Simulation summary

crystal  space group  case  theory  result
monoclinic LiMg$_2$Be$_8$AlN$_8$  C2/m  gap: HSE06, wavelength: 589, thickness: 500  r²SCAN with independent particles and HSE06's gap, at 589 nm  n at 589 nm (for ħω < direct E$_g$) 2.08; optical birefringence at λ = 589 nm (provided ħω is below the direct bandgap) 0.088
rhombohedral NaNbO$_3$  R$\bar{3}$  gap: HSE06, wavelength: 589, thickness: 500  r²SCAN with independent particles and HSE06's gap, at 589 nm  n at 589 nm (for ħω < direct E$_g$) 2.00; optical birefringence at λ = 589 nm (provided ħω is below the direct bandgap) 0.184
triclinic Cs$_2$Sn$_5$Si$_3$B$_{16}$N$_{16}$F$_{24}$  P1  gap: HSE06, wavelength: 589, thickness: 500  r²SCAN with independent particles and HSE06's gap, at 589 nm  n at 589 nm (for ħω < direct E$_g$) 1.62; optical birefringence at λ = 589 nm (provided ħω is below the direct bandgap) 0.151
AlSbO4  Cmm2  gap: G0W0, wavelength: 589, thickness: 500  r²SCAN with independent particles and G0W0's gap, at 589 nm  n at 589 nm (for ħω < direct E$_g$) 1.86; optical birefringence at λ = 589 nm (provided ħω is below the direct bandgap) 0.081
triclinic KB$_3$S$_5$  P1  gap: G0W0, wavelength: 589, thickness: 500  r²SCAN+rVV10 with independent particles and G0W0's gap, at 589 nm  n at 589 nm (for ħω < direct E$_g$) 2.09; optical birefringence at λ = 589 nm (provided ħω is below the direct bandgap) 0.314
tetragonal BaWS$_4$  I4$_1$/a  gap: G0W0, wavelength: 589, thickness: 500  r²SCAN with independent particles and G0W0's gap, at 589 nm  n at 589 nm (for ħω < direct E$_g$) 2.55; optical birefringence at λ = 589 nm (provided ħω is below the direct bandgap) 0.027
tetragonal GdAu$_3$O$_6$  I4$_1$/a  gap: HSE06, wavelength: 589, thickness: 500  r²SCAN with independent particles and HSE06's gap, at 589 nm  n at 589 nm (for ħω < direct E$_g$) 2.54; optical birefringence at λ = 589 nm (provided ħω is below the direct bandgap) 0.224
TiSnO4  Pnc2  gap: HSE06, wavelength: 589, thickness: 500  r²SCAN with independent particles and HSE06's gap, at 589 nm  n at 589 nm (for ħω < direct E$_g$) 2.20; optical birefringence at λ = 589 nm (provided ħω is below the direct bandgap) 0.106
monoclinic Pb$_4$Zr$_3$TiO$_{12}$  Pm  gap: HSE06, wavelength: 589, thickness: 500  r²SCAN with independent particles and HSE06's gap, at 589 nm  n at 589 nm (for ħω < direct E$_g$) 2.40; optical birefringence at λ = 589 nm (provided ħω is below the direct bandgap) 0.055
LiAgTiO3  C2/m  gap: HSE06, wavelength: 589, thickness: 500  r²SCAN with independent particles and HSE06's gap, at 589 nm  n at 589 nm (for ħω < direct E$_g$) 2.46; optical birefringence at λ = 589 nm (provided ħω is below the direct bandgap) 0.080
orthorhombic perovskite BiInO$_3$  Pna2$_1$  gap: HSE06, wavelength: 589, thickness: 500  r²SCAN with independent particles and HSE06's gap, at 589 nm  n at 589 nm (for ħω < direct E$_g$) 2.34; optical birefringence at λ = 589 nm (provided ħω is below the direct bandgap) 0.074
monoclinic Na$_2$S$_3$  C2/c  gap: HSE06, wavelength: 589, thickness: 500  r²SCAN+rVV10 with independent particles and HSE06's gap, at 589 nm  n at 589 nm (for ħω < direct E$_g$) 2.19; optical birefringence at λ = 589 nm (provided ħω is below the direct bandgap) 0.680
orthorhombic CdScInO$_4$  Pnma  -  an independent-particle absorption spectrum (r²SCAN, shifted to HSE06's gap)  n at 589 nm (for ħω < direct E$_g$) 2.15; theoretical absorption onset offset E$_{onset}$ − E$_g$ 0.59 eV; birefringence (λ = 589 nm) 0.085; optical constant n at 589 nm 2.15
hexagonal InGaO$_3$  P6$_3$/mmc  gap: HSE06, wavelength: 589, thickness: 500  r²SCAN with independent particles and HSE06's gap, at 589 nm  n at 589 nm (for ħω < direct E$_g$) 1.98; optical birefringence at λ = 589 nm (provided ħω is below the direct bandgap) 0.013
monoclinic Cs$_2$RbHf$_3$Ge$_3$SbO$_{16}$  Cm  gap: HSE06, wavelength: 589, thickness: 500  r²SCAN with independent particles and HSE06's gap, at 589 nm  n at 589 nm (for ħω < direct E$_g$) 1.64; optical birefringence at λ = 589 nm (provided ħω is below the direct bandgap) 0.009
cubic TiV$_2$O$_4$  Fd$\bar{3}$m  gap: HSE06, wavelength: 589, thickness: 30  r²SCAN+U with independent particles and HSE06's gap, at 589 nm  n at 589 nm (for ħω < direct E$_g$) 2.99; optical birefringence at λ = 589 nm (provided ħω is below the direct bandgap) 0.122
LiCa3Mg5P5S  P3m1  gap: G0W0, wavelength: 589, thickness: 500  r²SCAN with independent particles and G0W0's gap, at 589 nm  n at 589 nm (for ħω < direct E$_g$) 2.57; optical birefringence at λ = 589 nm (provided ħω is below the direct bandgap) 0.034